Task: estimate the r2SCAN meta-GGA result for Pr2Fe2O3Se2 (I4/mmm).
Answer: AFM transition temperature TN with 4f local moments omitted 102 K, MFA critical temperature neglecting the 4f magnetic moments 265 K, Curie-Weiss temperature ΘCW (4f moments not included) -73 K, magnon band width 48 meV and speed of the fastest magnons 12 km s⁻¹

Q: What does r2SCAN+U give for monoclinic IrCu2Li2O6 (C2/m)?
A: The maximum integrated spin magnetization within an atomic sphere is 1.05 μ_B.

Q: What does r2SCAN meta-GGA give for cubic SnNi6Sc12 (Im-3)?
A: The closest Ni–Ni contact distance is 2.34 Å, the first-neighbor distance r(Sc–Ni) is 2.43 Å and the first-neighbor distance r(Sc–Sn) is 3.20 Å.

Task: estimate the r2SCAN meta-GGA result for monoclinic FeLaGeSi (P2_1/m).
Answer: elastic tensor component C44 61.9 GPa, elastic tensor component C55 54.7 GPa, elastic tensor component C66 61.1 GPa, elastic tensor component C15 -11.7 GPa, elastic tensor component C25 17.4 GPa and elastic tensor component C35 -16.6 GPa

Q: What does r2SCAN meta-GGA give for MnCo4Ga3 (R-3m)?
A: The principal EFG component Vzz at the Mn site is -0.03 ×10²¹ V/m².

Task: estimate the r2SCAN meta-GGA result for rhombohedral IrNi3Ca2 (R-3m).
Answer: closest Ni–Ni contact distance 2.54 Å, first-neighbor distance r(Ni–Ir) 2.56 Å and first-neighbor distance r(Ca–Ir) 2.98 Å

Q: What does r2SCAN+rVV10 shifted to the HSE06 gap give for tetragonal C16H40CuN14 (I4/m)?
A: The long-wavelength refractive index is 1.67, the electronic dielectric constant is 2.79, the n at 589 nm is 1.71, the long-wavelength birefringence is 0.246, the birefringence (λ = 589 nm) is 0.291 and the Abbe's number is 19.

Q: What does r2SCAN+rVV10 give for Cs2Li12Te7 (P-3)?
A: The formation energy from the elements is -1.18 eV atom⁻¹.